Simulation summary

- AlCr5Se8 (F-43m), (100) surface, ending in half a plane of Cr over 2 Se, from the bulk band edges: hybrid DFT (HSE06) EA 4.31 eV
- tetragonal AgCu2TaSe4(001) slab (P-42m, no. 111), terminated by half a plane of Ag over 2 Se, from the bulk band edges: r2SCAN+rVV10 EA 2.68 eV